Q: What does rev-vdW-DF2 give for Rh(acac)(CO)₂ on Rh(211) pre-covered with 11.2 H atoms per nm² (1.78 nm² cell, acac: acetylacetonate)?
A: The nearest-neighbour distance from adsorbate Rh to surface Rh is 2.70 Å, the nearest-neighbour C_ads–Rh_surf distance is 1.97 Å, the nearest-neighbour O_ads–Rh_surf distance is 2.01 Å, the longest intra-adsorbate C-C bond length is 1.51 Å, the Rh–O bond length in the adsorbate is 2.15 Å and the length of the longest C-O bond within the adsorbed species is 1.31 Å.